DFT results

At the PBEsol on HSE06 geometries level, chlorine replacing oxygen complexed with scandium replacing zirconium in m-zirconium oxide (charge -1, spin 1/2, on the O site with 3 Zr at a mean 2.09 Å, about C1 symmetry, nucleus: Zr with 7 O at 2.05 to 2.30 Å, 5.6 Å from the atom with the most spin) (remark: hardly checked against measurements for such a metal; the orbital term is left out, and may be large; the isotropic part lacks core polarization) shows a ⁹¹Zr dipolar hyperfine term T (A∥ = a_iso + 2T) of 0.49 MHz.